Simulation summary

Formula	Space group	Case	Method	Remark	Result	observed
WMoSe2Te2	P3m1	+2% biaxial strain in the (0001) plane, other dimensions held	GW (G0W0 from PBE)	doubtful: the step to a band edge, which was taken from another method's bands, may not hold here	calculated band gap 0.9 eV	-
Cs2Tl2Br3Cl3	Fmm2	+1.6% uniaxial strain along [010]	GGA-PBEsol	doubtful	hole effective mass mh* harmonically averaged over directions 0.526 m_0	-
Na4LiF5	I4/mmm	-1% biaxial strain in the (001) plane	PET-MAD-S 1.6 (machine-learned potential)	-	E_strained − E_unstrained 0.994 meV atom⁻¹; mean biaxial stress (tension positive) -1.424 GPa	-
AlBN2	P-6m2	under an applied pressure of 4 GPa	PBE+D3(BJ)	-	a-axis lattice constant 2.854 Å; c 6.197 Å; ρ_calc 2.500 g cm⁻³; nearest-neighbor distance averaged over all atoms 1.648 Å; min. N–1NN distance 1.648 Å; maximum first-shell bond length around nitrogen 1.648 Å	-
W6Ag	Fmmm	biaxial ε∥ = +1.6%, (100) plane	GGA-PBE	-	mean atomic volume 17 Å^3/atom	-
ordered Ta0.5Nb0.5S2	P-6m2	-	PBE+D3(BJ)	-	mean atomic volume 19 Å^3/atom	-
ordered CoGe0.25Si0.75	R3	biaxial ε∥ = +3%, (0001) plane	GGA-PBEsol	-	E_strained − E_unstrained 23.52 meV atom⁻¹; mean biaxial stress (tension positive) 11.12 GPa	-
Sr3Ru2SnO9	Cmmm	biaxial ε∥ = +0.75%, (001) plane	MACE-MPA-0 (machine-learned potential)	-	E_strained − E_unstrained 1.125 meV atom⁻¹; mean biaxial stress (tension positive) 1.812 GPa	-
HfTaNb2N4	R-3m	-	LDA	-	average DOS within approximately ±0.2 eV of the Fermi level 0.375 states/eV per atom	-
ordered TiS0.5SeTe0.5	P3m1	biaxial ε∥ = -1.5%, (0001) plane	LDA	-	average DOS within approximately ±0.2 eV of the Fermi level 0.579 states/eV per atom	-
W2IrPt	Pmm2	-	revTPSS	-	formation energy from the elements -0.3 eV per atom	-
WMoSe4	-	sheet	r²SCAN	-	a-axis lattice constant 3.319 Å; lattice constant b 5.749 Å; nearest-neighbor distance averaged over all atoms 2.532 Å; geometric thickness (center to center of the outermost atoms) 3.319 Å	-
Zn2SeTe	P-4m2	-0.5% biaxial strain in the (100) plane	GGA-PBE	-	calculated Eg (direct) 1.002 eV	unstrained ZnSe0.5Te0.5 (alloy, F-43m): band gap 2.3 eV
ordered PbS0.75Se0.25	P2/c	-	GGA-PBE	-	energy difference ΔE with respect to the I4/mmm ordered configuration -2.950 meV atom⁻¹	-
Mg3Zn2O5	R-3m	-	MACE-MPA-0 (machine-learned potential)	-	formation energy from the elements -2.3 eV per atom	-
Hf2VN3	P-3m1	biaxial ε∥ = -1.2%, (11-20) plane	r²SCAN	-	strain along the (11-20) plane normal 1.494 %	-
BaCuZrO4	I4mm	under an applied pressure of 8 GPa	GGA-PBEsol	doubtful	average DOS within approximately ±0.2 eV of the Fermi level 0.098 states/eV per atom	-
ordered In0.5Ga0.5P0.5Sb0.5	R3m	-	GGA-PBE	-	a-axis lattice constant 4.286 Å; c 21.42 Å; ρ_calc 4.929 g cm⁻³; nearest-neighbor distance averaged over all atoms 2.594 Å	-
HfMoN2	Imm2	ε_[100] = -0.5%, uniaxial	GGA-PBE	-	maximum first-shell bond length around nitrogen 2.287 Å; ⟨ε⊥⟩ 0.113 %	-
Na4RuIrO6	C2	under an applied pressure of 4 GPa	GGA-PBEsol	-	mean atomic volume 11 Å^3/atom	-
Pb3VPO8	R3m	-	rev-vdW-DF2	-	a-axis lattice constant 5.596 Å; c 20.31 Å; ρ_calc 7.520 g cm⁻³; nearest-neighbor distance averaged over all atoms 1.822 Å	-
TiSi2N4	I-42d	at the lattice parameters of GeSi2N4	GGA-PBEsol	-	calculated band gap 2.2 eV	-
ZrGeSi2O8	C2/m	-	GGA-PBE	-	effective mass of electrons 0.90 m_0	-
Cd4Zn2S5Te	P3m1	at 0.5 GPa	GGA-PBE	-	lowest zone-center optical phonon frequency (negative if imaginary) 24.73 cm-1	-